Within RPBE//rev-vdW-DF2, H/RuSi(110) with mixed Ru/Si termination (CsCl-type) (0.97 nm² cell) (remark: not checked against measurements; the surface itself rearranges) is found to have an adsorbate formation energy averaged over the layer, 20.6 nm⁻², with the chemical potential set by H$_{2}$(g) of 0.08 eV and an adsorbate formation energy averaged over the layer, 23.7 nm⁻², with the chemical potential set by H$_{2}$(g) of 0.14 eV.
Within rev-vdW-DF2, CH$_{3}$C/Mo(111) (1.2 nm² cell) is found to have a mean formation energy per adsorbate at 0.8 per nm², against CH$_{4}$(g) and H$_{2}$(g) of 1.10 eV, a mean formation energy per adsorbate at 1.7 per nm², against CH$_{4}$(g) and H$_{2}$(g) of 0.94 eV, a mean formation energy per adsorbate at 3.3 per nm², against CH$_{4}$(g) and H$_{2}$(g) of 0.93 eV, a mean formation energy per adsorbate at 4.2 per nm², against CH$_{4}$(g) and H$_{2}$(g) of 0.93 eV, a mean formation energy per adsorbate at 5.8 per nm², against CH$_{4}$(g) and H$_{2}$(g) of 0.95 eV and a mean formation energy per adsorbate at 6.7 per nm², against CH$_{4}$(g) and H$_{2}$(g) of 1.13 eV.
O-adatom-covered hexagonal MoSi$_{2}$(10$\bar{1}$1) (Si-terminated) (1.07 nm² cell) was studied in RPBE//rev-vdW-DF2 (remark: not checked against measurements; the surface itself rearranges; at best metastable in rev-vdW-DF2), where its adsorbate formation energy averaged over the layer, 20.6 nm⁻², with the chemical potential set by O$_{2}$(g) equals -2.99 eV.
an adlayer of atomic Ta on Al-terminated Al3Ta(110) (1.4 nm² cell) was studied in RPBE//rev-vdW-DF2 (remark: not checked against measurements), where its ΔE$_{f}$ per adsorbate at 0.7 nm^-2 vs. Ta(s), mean equals 2.03 eV and its ΔE$_{f}$ per adsorbate at 17.2 nm^-2 vs. Ta(s), mean equals 0.60 eV.
Within rev-vdW-DF2, an adlayer of dmap on Al-terminated θ-CuAl2(001) (1.83 nm² cell, dmap: 1-dimethylamino-2-propoxide) (remark: not checked against measurements; the surface itself rearranges; may be far too high, as forms that rebuild the surface were set aside) is found to have an E$_{form}$ per adsorbate (average), coverage 4.4 nm⁻², gas-phase references CH$_{4}$, H$_{2}$O, NH$_{3}$ and H$_{2}$ of 3.20 eV.
Within r²SCAN+rVV10//rev-vdW-DF2, acac adlayer on mixed Al/Co-terminated CoAl(110) (0.91 nm² cell, acac: acetylacetonate) (remark: not checked against measurements; the program warned about an electronic state; the slab's lower magnetic state isn't used) is found to have a ΔE$_{f}$ per adsorbate at θ = 2.2 nm⁻² (ref. CH$_{4}$(g), H$_{2}$O(g), H$_{2}$(g)) of 3.81 eV.
Within rev-vdW-DF2, Si-terminated NbSi$_{2}$(10$\bar{1}$2) with an adlayer of Cl atoms (1.53 nm² cell) (remark: not checked against measurements) is found to have an adsorbate formation energy averaged over the layer, 0.7 nm⁻², with the chemical potential set by Cl$_{2}$(g) of -2.31 eV, an adsorbate formation energy averaged over the layer, 2.6 nm⁻², with the chemical potential set by Cl$_{2}$(g) of -2.31 eV, an adsorbate formation energy averaged over the layer, 3.9 nm⁻², with the chemical potential set by Cl$_{2}$(g) of -2.28 eV and an adsorbate formation energy averaged over the layer, 5.2 nm⁻², with the chemical potential set by Cl$_{2}$(g) of -2.23 eV.
an atomic I adlayer on the Sc/Si-terminated ScSi(010) surface (c < a < b) (1.16 nm² cell) was studied in optB88-vdW//rev-vdW-DF2 (remark: not checked against measurements; at best metastable in rev-vdW-DF2; a forced packing, past saturation; the program warned about an electronic state), where its adsorbate formation energy averaged over the layer, 7.7 nm⁻², with the chemical potential set by I2(g) equals -1.91 eV.
acetylacetonate adsorbates on ruthenium (10$\bar{1}$5) (1.35 nm² cell, acac: acetylacetonate) was studied in RPBE//rev-vdW-DF2 (remark: not checked against measurements), where its ΔE$_{f}$ per adsorbate at θ = 0.7 nm⁻² (ref. CH$_{4}$(g), H$_{2}$O(g), H$_{2}$(g)) equals 5.17 eV, its ΔE$_{f}$ per adsorbate at θ = 1.5 nm⁻² (ref. CH$_{4}$(g), H$_{2}$O(g), H$_{2}$(g)) equals 5.30 eV, its ΔE$_{f}$ per adsorbate at θ = 2.2 nm⁻² (ref. CH$_{4}$(g), H$_{2}$O(g), H$_{2}$(g)) equals 5.75 eV, its ΔE$_{f}$ per adsorbate at θ = 3.0 nm⁻² (ref. CH$_{4}$(g), H$_{2}$O(g), H$_{2}$(g)) equals 5.98 eV and its ΔE$_{f}$ per adsorbate at θ = 4.4 nm⁻² (ref. CH$_{4}$(g), H$_{2}$O(g), H$_{2}$(g)) equals 6.76 eV.
Within rev-vdW-DF2, an adlayer of HCOO on Ni(111) (0.85 nm² cell) (remark: not checked against measurements) is found to have a ΔE$_{f}$ per adsorbate at θ = 1.2 nm⁻² (ref. H$_{2}$O(g), CH$_{4}$(g), H$_{2}$(g)) of 1.13 eV, a ΔE$_{f}$ per adsorbate at θ = 2.4 nm⁻² (ref. H$_{2}$O(g), CH$_{4}$(g), H$_{2}$(g)) of 1.12 eV, a ΔE$_{f}$ per adsorbate at θ = 3.5 nm⁻² (ref. H$_{2}$O(g), CH$_{4}$(g), H$_{2}$(g)) of 1.12 eV, a ΔE$_{f}$ per adsorbate at θ = 4.7 nm⁻² (ref. H$_{2}$O(g), CH$_{4}$(g), H$_{2}$(g)) of 1.12 eV, a ΔE$_{f}$ per adsorbate at θ = 5.9 nm⁻² (ref. H$_{2}$O(g), CH$_{4}$(g), H$_{2}$(g)) of 1.20 eV and a ΔE$_{f}$ per adsorbate at θ = 7.1 nm⁻² (ref. H$_{2}$O(g), CH$_{4}$(g), H$_{2}$(g)) of 1.24 eV.
Within r²SCAN+rVV10//rev-vdW-DF2, an adlayer of HCOO on W(110) (1.14 nm² cell) is found to have a ΔE$_{f}$ per adsorbate at θ = 0.9 nm⁻² (ref. H$_{2}$O(g), CH$_{4}$(g), H$_{2}$(g)) of -0.21 eV, a ΔE$_{f}$ per adsorbate at θ = 7.0 nm⁻² (ref. H$_{2}$O(g), CH$_{4}$(g), H$_{2}$(g)) of -0.21 eV, a ΔE$_{f}$ per adsorbate at θ = 7.9 nm⁻² (ref. H$_{2}$O(g), CH$_{4}$(g), H$_{2}$(g)) of 0.10 eV and a ΔE$_{f}$ per adsorbate at θ = 8.8 nm⁻² (ref. H$_{2}$O(g), CH$_{4}$(g), H$_{2}$(g)) of 0.38 eV.
an adlayer of SiCl on Ni/Si-terminated NiSi(010) (axes b < a < c) (1.16 nm² cell) was studied in rev-vdW-DF2 (remark: not checked against measurements; lies above a mixture of thinner and denser layers in rev-vdW-DF2), where its ΔE$_{f}$ per adsorbate at θ = 3.5 nm⁻² (ref. SiH$_{4}$(g), HCl(g), H$_{2}$(g)) equals -1.91 eV and its ΔE$_{f}$ per adsorbate at θ = 5.2 nm⁻² (ref. SiH$_{4}$(g), HCl(g), H$_{2}$(g)) equals -1.92 eV.
Within rev-vdW-DF2, an adlayer of CHC on Si-terminated C54-TiSi2(111) (1.36 nm² cell) (remark: not checked against measurements) is found to have a mean formation energy per adsorbate at 0.7 per nm², against CH$_{4}$(g) and H$_{2}$(g) of 2.88 eV and a mean formation energy per adsorbate at 2.9 per nm², against CH$_{4}$(g) and H$_{2}$(g) of 2.90 eV.
Within optB88-vdW//rev-vdW-DF2, CHC/Pt(111) (1.29 nm² cell) is found to have a mean formation energy per adsorbate at 0.8 per nm², against CH$_{4}$(g) and H$_{2}$(g) of 3.05 eV.
an adlayer of SiCl on Ni-terminated δ-Ni2Si(100) (axes b < a < c) (1.05 nm² cell) was studied in optB88-vdW//rev-vdW-DF2 (remark: not checked against measurements; lies above a mixture of thinner and denser layers in rev-vdW-DF2), where its ΔE$_{f}$ per adsorbate at θ = 2.9 nm⁻² (ref. SiH$_{4}$(g), HCl(g), H$_{2}$(g)) equals -1.80 eV and its ΔE$_{f}$ per adsorbate at θ = 3.8 nm⁻² (ref. SiH$_{4}$(g), HCl(g), H$_{2}$(g)) equals -1.80 eV.
Within RPBE//rev-vdW-DF2, an adlayer of SiF on Rh(211) (1.07 nm² cell) is found to have a ΔE$_{f}$ per adsorbate at θ = 0.9 nm⁻² (ref. HF(g), SiH$_{4}$(g), H$_{2}$(g)) of -3.28 eV, a ΔE$_{f}$ per adsorbate at θ = 3.7 nm⁻² (ref. HF(g), SiH$_{4}$(g), H$_{2}$(g)) of -3.11 eV, a ΔE$_{f}$ per adsorbate at θ = 5.6 nm⁻² (ref. HF(g), SiH$_{4}$(g), H$_{2}$(g)) of -2.87 eV, a ΔE$_{f}$ per adsorbate at θ = 7.5 nm⁻² (ref. HF(g), SiH$_{4}$(g), H$_{2}$(g)) of -2.76 eV, a ΔE$_{f}$ per adsorbate at θ = 9.4 nm⁻² (ref. HF(g), SiH$_{4}$(g), H$_{2}$(g)) of -2.60 eV and a ΔE$_{f}$ per adsorbate at θ = 11.2 nm⁻² (ref. HF(g), SiH$_{4}$(g), H$_{2}$(g)) of -2.42 eV.